{"formula": "BiP", "sg": "R3m", "case": "at 0.5 GPa", "xc": "MACE-MPA-0 (machine-learned potential)", "enthalpy difference with respect to the C2/m structure [meV atom⁻¹]": 38.27}